DFT results

r2SCAN predicts that Pd incorporated on the Rh sublattice in rhodium aluminide (RhAl) in Pm-3m (chemical potentials bounded by the elemental phases or spontaneous vacancy formation, competing compounds not considered) (remark: not checked against measurements) has a solution energy of Pd under Rh-rich conditions, relative to bulk Pd of 0.67 eV and a solution energy of Pd under Al-rich conditions, relative to bulk Pd of -1.11 eV.